{"formula": "Mg2Rh", "case": "(110)-oriented slab, roughly 11 Å in thickness, outermost Mg sites occupied by Al", "xc": "rMS-RPBEl", "vacuum work function [eV]": 4.52}
{"formula": "(100)-oriented tetragonal Hf3Al2 surface", "sg": "P4_2/mnm, no. 136", "case": "15.0 Å slab", "xc": "r2SCAN+SOC", "vacuum work function [eV]": 3.82}
{"formula": "(010)-oriented orthorhombic V5Mn6Ge surface", "sg": "Cmmm, no. 65", "case": "18.1 Å slab", "xc": "r²SCAN", "remark": "doubtful", "vacuum work function [eV]": 4.65}
{"formula": "(100)-oriented tetragonal Ba2Ag surface", "sg": "I4/mmm, no. 139", "case": "12.2 Å slab", "xc": "HSE06", "vacuum work function [eV]": 2.59}
{"formula": "(010)-oriented orthorhombic HfZrVN3 surface", "sg": "Imm2, no. 44", "case": "6.7 Å slab", "xc": "GGA-PBEsol", "vacuum work function [eV]": 2.64}
{"formula": "(100)-oriented tetragonal SrRuSi3 surface", "sg": "I4mm, no. 107", "case": "8.4 Å slab", "xc": "HSE06", "vacuum work function [eV]": 3.55}
{"formula": "(11-20)-oriented rhombohedral Co4Pd surface", "sg": "R-3m, no. 166", "case": "6.3 Å slab", "xc": "GGA-PBEsol", "vacuum work function [eV]": 4.62}
{"formula": "(110)-oriented L10 PtHg surface", "case": "4.2 Å slab", "xc": "GGA-PBEsol", "vacuum work function [eV]": 5.02}
{"formula": "(110)-oriented tetragonal Ba3Ca surface", "sg": "P4/mmm, no. 123", "case": "6.8 Å slab", "xc": "r²SCAN", "vacuum work function [eV]": 2.34}
{"formula": "PtFeO2", "case": "(11-20) film, about 8 Å thick (on the ordered crystal's own axes), with Cr for the outermost Fe", "xc": "HSE06", "remark": "doubtful", "vacuum work function [eV]": 3.96}
{"formula": "(11-20)-oriented trigonal CdBiSb surface", "sg": "P3m1, no. 156", "case": "8.5 Å slab", "xc": "r²SCAN", "vacuum work function [eV]": 4.24}
{"formula": "(001)-oriented orthorhombic Se surface", "sg": "Cmcm, no. 63", "case": "11.3 Å slab", "xc": "r²SCAN", "vacuum work function [eV]": 4.78, "experiment": "Se (gray, P3121): work function = 5.9 eV (listed as electronic, not thermal, work function)"}
{"formula": "Ir3Rh", "case": "(0001) film, about 11 Å thick, with Zn for the outermost Ir", "xc": "r²SCAN", "vacuum work function [eV]": 4.74}
{"formula": "(010)-oriented orthorhombic FeF2 surface", "sg": "Pbcn, no. 60", "case": "11.5 Å slab", "xc": "GGA-PBEsol", "remark": "not the ground state", "vacuum work function [eV]": 4.86}
{"formula": "(100)-oriented tetragonal Sc4RuCo surface", "sg": "I422, no. 97", "case": "15.6 Å slab", "xc": "r²SCAN", "vacuum work function [eV]": 2.47}
{"formula": "NiCu3", "sg": "P4/mmm", "case": "(110) surface, 7.1 Å film", "xc": "r²SCAN", "vacuum work function [eV]": 4.68}